Calculated properties

[r2SCAN+rVV10] copper cluster containing 3 atoms, supported on ruthenium(0001), unreacted with the surface (remark: this method missed its lab check; the program warned about an electronic state): energy of the heaped or upright form less the flat-lying form = 1.70 eV
[GGA-PBEsol] 3-atom manganese nucleus on the surface of monolayer MoS2, unreacted with the surface (remark: the same calculation in r2SCAN+rVV10 missed its lab check; rests on an intact structure that is metastable against reacting with the surface; its magnetic state differs between methods): energy of the heaped or upright form less the flat-lying form = 0.60 eV
[rev-vdW-DF2] 3-atom molybdenum cluster adsorbed on the α-cristobalite SiO2(101) surface bearing 2.4 trimethylsiloxy and 2.4 OH groups per nm², unreacted with the surface (remark: the same calculation in r2SCAN+rVV10 missed its lab check; may include a change of the surface itself; an atom lies within the surface; rests on an intact structure that is metastable against reacting with the surface; the program warned about an electronic state; the flat form isn't level): energy of the heaped or upright form less the flat-lying form = -0.58 eV
[r2SCAN+rVV10] Sn_5 cluster on α-Al2O3(0001) hydroxylated with 15.3 bridging OH per nm², unreacted with the surface (remark: this method missed its lab check; may include a change of the surface itself; the flat form isn't level): energy of the heaped or upright form less the flat-lying form = -0.52 eV
[RPBE] Zn_2 cluster on the clean Ti-terminated TiN(111) surface, unreacted with the surface (remark: the same calculation in r2SCAN+rVV10 missed its lab check; the program warned about an electronic state; the slab's magnetism may be an artefact): energy of the heaped or upright form less the flat-lying form = 0.97 eV